PBEsol run on InGa5NP4As (R3) finished: energy of mixing from In6NP4As and Ga6NP4As in the R3 structure = 3.346 meV/atom